NpFe2Si2 (space group I4/mmm), +3% biaxial strain in the (001) plane
functional: GGA-PBEsol
net spin moment: 0.55 μB/atom